Computed values

DFT-r2SCAN gives hexagonal Ga19 Pt8 Sc3 (P63/mmc, #194) a bulk modulus of 130 GPa.

DFT-r2SCAN gives rhombohedral Ir1 O6 Rh3 (R3, #146) a bulk modulus of 254 GPa.